| compound | symmetry | case | method | result |
|---|---|---|---|---|
| Rh4YMg | F-43m, #216 | - | DFT-PBEsol | V/N 16 Å³ per atom |
| MoTi2CN2 | I4/mmm, #139 | - | DFT (LDA) | calculated Eg 0.0 eV |
| AuVHf2 | P4/mmm, #123 | at the lattice parameters of Ti2VAu | rSCAN | average DOS within approximately ±0.2 eV of the Fermi level 0.866 states/eV per atom; mean Fermi speed 3.907 10⁵ m/s |
| K3Rb3TeS2Se3 | R3, #146 | uniaxial strain ε = +1.5% along [1-100] | HLE17 | calculated Eg 1.5 eV |